Simulation summary

- ordered NiS$_{0.5}$Se$_{0.5}$ (No. 187): PET-MAD-S 1.6 (machine-learned potential) cell volume per atom 14.2 A^3/atom
- ordered Zr$_{0.5}$Ti$_{0.5}$WSi$_2$ (No. 25), pressure: 16 GPa: r2SCAN meta-GGA cell volume per atom 14.3 A^3/atom
- VReIrPt (No. 25): PET-MAD-S 1.6 (machine-learned potential) cell volume per atom 14.1 A^3/atom
- Ca$_2$V$_2$O$_5$ (No. 55): GGA-PBE (remark: not the ground state) cell volume per atom 11.9 A^3/atom
- Ga4N3P (Imm2): PBE+D3(BJ) cell volume per atom 13.6 A^3/atom
- LiBe$_2$CdGe (No. 129): GGA-PBE cell volume per atom 15.8 A^3/atom
- ReWSe$_2$Te$_2$ (No. 187): rev-vdW-DF2 cell volume per atom 23.2 A^3/atom
- SnGe2Si2 (R3m), -1.2% biaxial strain in the (0001) plane: PET-OMAD-S (machine-learned potential) cell volume per atom 23.2 A^3/atom